We ran harmonic transition-state theory on r2SCAN+rVV10//rev-vdW-DF2 on the reaction Rh(MeCp)(chd)* → Rh(cyclo[CH2CHCHCHCHCH])(MeCp)* + H* on Rh(211) precovered with 7.9 O per nm² (1.78 nm² cell, chd: 1,3-cyclohexadiene) (remark: the same calculation in rev-vdW-DF2 missed its lab check on clean surfaces' barriers; the layer rearranges into a higher form than its reference, and a lower one may exist; an adsorbate's ring lies on the surface, and has nearly left its metal; the surface itself rearranges; the slab's lower magnetic state isn't used; may be too fast, as any rise to the separated fragments isn't counted) and found that its log10 of the forward rate coefficient in s⁻¹ at 200 °C is 5.9, its log10 of the forward rate coefficient in s⁻¹ at 300 °C is 6.8 and its log10 of the forward rate coefficient in s⁻¹ at 400 °C is 7.5. When BH3* → BH2* + H* on acac-precovered Ir(111) (1.9 acac/nm²) (1.61 nm² cell, acac: acetylacetonate) is calculated with harmonic transition-state theory on r2SCAN+rVV10//rev-vdW-DF2 (remark: the same calculation in rev-vdW-DF2 missed its lab check on clean surfaces' barriers; the saddle is mainly another motion than the bond's breaking; further bonds break past the saddle), the log10 of the forward rate coefficient in s⁻¹ at 200 °C is 12.2, the log10 of the forward rate coefficient in s⁻¹ at 300 °C is 12.3, the log10 of the forward rate coefficient in s⁻¹ at 400 °C is 12.4 and the log10 of the reverse rate constant in s⁻¹ at 300 °C, per site at unit coverages is 11.8. We ran harmonic transition-state theory on r2SCAN+rVV10//rev-vdW-DF2 on the reaction SiH2Cl2* → SiH2Cl* + Cl* on Si-terminated TaSi2(10-12) precovered with 6.5 I per nm² (1.53 nm² cell) (remark: the same calculation in rev-vdW-DF2 missed its lab check on clean surfaces' barriers; the surface itself rearranges; an adsorbed state may be short-lived; it may split as it lands; the layer rearranges into a higher form than its reference, and a lower one may exist; the search may have missed a lower arrangement of the layer) and found that its log10 of the forward rate coefficient in s⁻¹ at 200 °C is -12.5, its log10 of the forward rate coefficient in s⁻¹ at 300 °C is -8.3 and its log10 of the forward rate coefficient in s⁻¹ at 400 °C is -5.4. When the surface reaction AlH(CH3)I* → Al(CH3)I* + H* over θ-CuAl2(101) (Al/Cu termination) is calculated with harmonic transition-state theory on r2SCAN+rVV10//rev-vdW-DF2 (remark: the same calculation in rev-vdW-DF2 missed its lab check on barriers), the log10 of the forward rate coefficient in s⁻¹ at 200 °C is 10.9, the log10 of the forward rate coefficient in s⁻¹ at 300 °C is 11.4, the log10 of the forward rate coefficient in s⁻¹ at 400 °C is 11.7, the log10 of the reverse rate constant in s⁻¹ at 300 °C, per site at unit coverages is 9.6 and the log10 of the reactive sticking probability at 300 °C is 0.0. We ran harmonic transition-state theory on rev-vdW-DF2 on the reaction MoO(PhEt)* → Mo(PhEt)* + O* on Mo(321) precovered with 13.2 O per nm² (1.67 nm² cell, PhEt: ethylbenzene) (remark: this method missed its lab check on clean surfaces' barriers; the layer has a lower arrangement that the search missed; the barrier may be too high, as the path starts above the reactants' lowest state; may be too fast, as any rise to the separated fragments isn't counted) and found that its log10 of the forward rate coefficient in s⁻¹ at 200 °C is -6.7, its log10 of the forward rate coefficient in s⁻¹ at 300 °C is -3.2 and its log10 of the forward rate coefficient in s⁻¹ at 400 °C is -0.8. When the SiH2I2* → SiH2I* + I* elementary reaction on Si-terminated PtSi ((011) facet, axes b < a < c) with an Si precoverage of 15.8 per nm² (slab area 1.58 × 10⁻¹⁴ cm² per cell) is calculated with harmonic transition-state theory on optB88-vdW//rev-vdW-DF2 (remark: the same calculation in rev-vdW-DF2 missed its lab check on clean surfaces' barriers; the search may have missed a lower arrangement of the layer), the log10 of the forward rate coefficient in s⁻¹ at 200 °C is 9.1, the log10 of the forward rate coefficient in s⁻¹ at 300 °C is 9.6, the log10 of the forward rate coefficient in s⁻¹ at 400 °C is 10.0 and the log10 of the reactive sticking probability at 300 °C is -1.1. We ran harmonic transition-state theory on rev-vdW-DF2 on the reaction OH* → H* + O* on Ru/Si-terminated CsCl-type RuSi(110) precovered with 10.3 O per nm² (slab area 0.97 × 10⁻¹⁴ cm² per cell) (remark: this method missed its lab check on clean surfaces' barriers; the surface itself rearranges; the layer rearranges into a lower form than its reference; the layer has a lower arrangement that the search missed; counts from the reactant's rearranged layer; may include a further rebuilding of the surface; the barrier may be too low, as DFT didn't follow the whole path) and found that its log10 of the forward rate coefficient in s⁻¹ at 200 °C is 1.4, its log10 of the forward rate coefficient in s⁻¹ at 300 °C is 3.3 and its log10 of the forward rate coefficient in s⁻¹ at 400 °C is 4.7. When the reaction cyclo[C(CH2CH3)CH2CH2CHCH]* → EtCpH* + H* on Al/Ru-terminated RuAl(110) (EtCpH: 1-ethylcyclopentadiene) is calculated with harmonic transition-state theory on optB88-vdW//rev-vdW-DF2 (remark: the same calculation in rev-vdW-DF2 missed its lab check on barriers), the log10 of the forward rate coefficient in s⁻¹ at 200 °C is 10.9, the log10 of the forward rate coefficient in s⁻¹ at 300 °C is 11.3, the log10 of the forward rate coefficient in s⁻¹ at 400 °C is 11.5 and the log10 of the reverse rate constant in s⁻¹ at 300 °C, per site at unit coverages is 7.1. We ran harmonic transition-state theory on r2SCAN+rVV10//rev-vdW-DF2 on the reaction H2* → 2 H* on Si-terminated tetragonal WSi2(112) precovered with 14.5 Si per nm² (slab area 1.24 × 10⁻¹⁴ cm² per cell) (remark: the same calculation in rev-vdW-DF2 missed its lab check on clean surfaces' barriers; the surface itself rearranges; the layer rearranges into a lower form than its reference; an adsorbed state may be short-lived; the search may have missed a lower arrangement of the layer) and found that its log10 of the forward rate coefficient in s⁻¹ at 200 °C is 4.3, its log10 of the forward rate coefficient in s⁻¹ at 300 °C is 5.1 and its log10 of the forward rate coefficient in s⁻¹ at 400 °C is 5.6. When Al(acac)* → Al* + acac* on the Co(0001) surface (acac: acetylacetonate) is calculated with harmonic transition-state theory on RPBE//rev-vdW-DF2 (remark: DFT didn't follow the whole path), the log10 of the forward rate coefficient in s⁻¹ at 200 °C is -17.2, the log10 of the forward rate coefficient in s⁻¹ at 300 °C is -12.4, the log10 of the forward rate coefficient in s⁻¹ at 400 °C is -8.9 and the log10 of the reverse rate constant in s⁻¹ at 300 °C, per site at unit coverages is 10.7. We ran harmonic transition-state theory on optB88-vdW//rev-vdW-DF2 on the reaction Sc(acac)3* + H* → Sc(acac)2* + Hacac* on Sc/Si-terminated ScSi(010) (axes c < a < b) (Hacac: acetylacetone (enol), acac: acetylacetonate) (remark: the same calculation in rev-vdW-DF2 missed its lab check on barriers) and found that its log10(k_f/s⁻¹) at 200 °C, per site at unit coverages is -16.3, its log10(k_f/s⁻¹) at 300 °C, per site at unit coverages is -11.1, its log10(k_f/s⁻¹) at 400 °C, per site at unit coverages is -7.4 and its log10 of the reverse rate constant in s⁻¹ at 300 °C, per site at unit coverages is -8.8. We ran harmonic transition-state theory on rev-vdW-DF2 on the reaction Si3H8* → SiH3SiH2* + SiH3* on Ni/Si-terminated NiSi(111) precovered with 1.9 (EtCp) per nm² (slab area 1.54 × 10⁻¹⁴ cm² per cell) (remark: this method missed its lab check on clean surfaces' barriers; the barrier may be too high, as the path starts above the reactants' lowest state; the saddle has no imaginary mode on a rigid slab; an earlier saddle may be higher) and found that its log10 of the forward rate coefficient in s⁻¹ at 200 °C is 4.8, its log10 of the forward rate coefficient in s⁻¹ at 300 °C is 6.1, its log10 of the forward rate coefficient in s⁻¹ at 400 °C is 7.0, its log10 of the reverse rate constant in s⁻¹ at 300 °C, per site at unit coverages is -6.0 and its log₁₀ of the reaction probability per gas-surface collision at 300 °C, without blocking by the layer is -5.9. We ran harmonic transition-state theory on optB88-vdW//rev-vdW-DF2 on (CH3)2NNH2* → CH3N(CH2)NH2* + H* on acac-precovered Ru(0001) (2.5 acac/nm²) (1.59 nm² cell, acac: acetylacetonate) (remark: the same calculation in rev-vdW-DF2 missed its lab check on clean surfaces' barriers; may be too fast, as any rise to the separated fragments isn't counted) and found that its log10 of the forward rate coefficient in s⁻¹ at 200 °C is 8.2, its log10 of the forward rate coefficient in s⁻¹ at 300 °C is 9.0 and its log10 of the forward rate coefficient in s⁻¹ at 400 °C is 9.6. We ran harmonic transition-state theory on RPBE//rev-vdW-DF2 on cyclo[CH(SiH)CHCHCHCH]* → cyclo[CH(Si)CHCHCHCH]* + H* on the Si/Ti-terminated C54-TiSi2(131) surface (axes a < b < c) and found that its log10 of the forward rate coefficient in s⁻¹ at 200 °C is 10.3, its log10 of the forward rate coefficient in s⁻¹ at 300 °C is 10.9, its log10 of the forward rate coefficient in s⁻¹ at 400 °C is 11.2 and its log10 of the reverse rate constant in s⁻¹ at 300 °C, per site at unit coverages is 10.5. We ran harmonic transition-state theory on RPBE//rev-vdW-DF2 on the reaction AlClI2* → AlClI* + I* on Al-terminated D023-ZrAl3(110) (remark: the saddle is mainly another motion than the bond's breaking) and found that its log10 of the forward rate coefficient in s⁻¹ at 200 °C is 12.1, its log10 of the forward rate coefficient in s⁻¹ at 300 °C is 12.1, its log10 of the forward rate coefficient in s⁻¹ at 400 °C is 12.2, its log10 of the reverse rate constant in s⁻¹ at 300 °C, per site at unit coverages is 9.5 and its log10 of the reactive sticking probability at 300 °C is 0.0. We ran harmonic transition-state theory on RPBE//rev-vdW-DF2 on CH3CO* → CH3C* + O* on Al/Cu-terminated η2-CuAl(001) (axes b < c < a) and found that its log10 of the forward rate coefficient in s⁻¹ at 200 °C is 2.3, its log10 of the forward rate coefficient in s⁻¹ at 300 °C is 4.0, its log10 of the forward rate coefficient in s⁻¹ at 400 °C is 5.2 and its log10 of the reverse rate constant in s⁻¹ at 300 °C, per site at unit coverages is 1.4.